Compound & Symmetry & System & Method & Remark & Result \\
\hline
Sr$_4$S$_3$ & R$\bar{3}$m & (10$\bar{1}$1) face, 3.6-Å-thick slab & DFT-PBEsol & - & surface energy 0.65 J/m2 \\
HfTi$_4$NbN$_6$ & P4mm & hafnium-site lead, site fraction 1/4 & PET-OMAD-S (machine-learned potential) & - & substitution energy 7.23 eV \\
Y$_3$Zn & P4/mmm & - & optPBE-vdW & - & density of states within about 0.4 eV of the Fermi level 1.316 states/eV per atom \\
Mg$_4$PdZn$_2$ & R$\bar{3}$m & (0001) face, 7.2-Å-thick slab & DFT-PBEsol & - & work function 3.49 eV \\
BaY2S3 & P-3m1 & (10-10) surface, 3.4 Å film & DFT-PBEsol & - & density of states within about 0.2 eV of the Fermi level 0.773 states/eV per atom \\
Pd$_7$Cu & Fm$\bar{3}$m & neutral vacancy on the copper sublattice, 32-atom simulation cell & DFT (r2SCAN) & - & mean outward shift of the defect site's first shell of neighbours -0.013 Å; largest shift of a host atom 0.013 Å \\
PtNiCu$_3$ & C2 & nickel-site palladium, site fraction 1/7 & DFT-PBEsol & - & substitution energy -0.32 eV \\
ordered Ta$_{0.5}$Nb$_{0.5}$Ru$_2$Rh & Pmm2 & neutral vacancy on the niobium sublattice, 32 atoms per supercell, pure elements as reference & hybrid DFT (HSE06) & doubtful: it includes the strain energy of another functional's geometry & defect formation energy 5.51 eV \\
TaCo$_2$Al$_5$ & I4/mmm & - & PET-OMat-S (machine-learned potential) & - & shear modulus (Hill average) 93.36 GPa; Young's modulus (Hill average) 229.4 GPa; elastic constant C11 259.1 GPa; elastic constant C12 81.44 GPa; elastic constant C13 91.82 GPa; elastic constant C33 220.2 GPa \\
Ba2SiSe4 & Ama2 & Al substituting for Si, 1 in 4 & DFT (r2SCAN) & - & lattice constant a 10.58 Å; lattice constant b 11.02 Å; lattice constant c 7.765 Å; mean distance from the doped site to its 4 nearest neighbours 2.401 Å; change in volume per atom 0.143 % \\
Cd$_2$OS & I$\bar{4}$2d & - & MACE-MPA-0 (machine-learned potential) & - & volume 21.0 Å³/atom \\
HfPdAgIn & F$\bar{4}$3m & - & DFT-PBEsol & - & volume 17.8 Å³/atom \\
Ba$_2$SrAu$_6$ & P$\bar{3}$1m & neutral strontium on the barium site, 27 atoms per supercell, pure elements as reference & DFT (r2SCAN) & - & defect formation energy 0.09 eV \\
Ti$_2$Pd$_2$GaBi & I$\bar{4}$2d & (110) face, 6.5-Å-thick slab & PBEsol+DMFT & - & largest lasting moment of a d shell in the paramagnet 0.834 μB; largest instantaneous moment of a d shell 1.800 μB; mass enhancement of the quasiparticles 1.448 \\
Co$_4$Ni$_5$Pt & Amm2 & - & DFT-PBEsol & doubtful: it relaxed to a cell whose proportions differ from the given one's by over 8% & Poisson's ratio (Hill average) 0.287; longitudinal speed of sound in a polycrystal 5.994 km/s; transverse speed of sound in a polycrystal 3.275 km/s; elastic Debye temperature 490.0 K \\
Ta$_2$Ru & P4/mmm & - & TASK & - & density of states within about 0.2 eV of the Fermi level 0.714 states/eV per atom \\